Computed values

Within AK13, Mg2Zn3SSe4 (P1) is found to have a me* of 0.31 m_e.
Within DFT (PBEsol), orthorhombic Fr2 Mg1 S2 (Ibam) is found to have a me* of 0.23 m_e.
Within BEEF-vdW, trigonal O8 Si1 Sr1 V2 (P-3) (remark: doubtful) is found to have a me* of 3.93 m_e.
Within r2SCAN meta-GGA, a freestanding sheet of rhombohedral C2 Mn1 O6 (R-3) (4L) (remark: doubtful: the result may have an error that comes from the set-up or the analysis) is found to have a me* of 5.48 m_e.
tetragonal K1 Li2 Rb1 Te2 (P4mm) was studied in r2SCAN meta-GGA, where its me* equals 0.27 m_e.
A freestanding sheet of triclinic Re1 Te2 (P-1) (2L) was studied in rVV10, where its me* equals 0.87 m_e.
Within r2SCAN meta-GGA, trigonal S5 Te1 Zn6 (P31m) is found to have a me* of 0.19 m_e.
rhombohedral Cl1 Cs1 H1 Rb1 (R3m) was studied in PBEsol+D3(BJ), where its me* equals 0.49 m_e.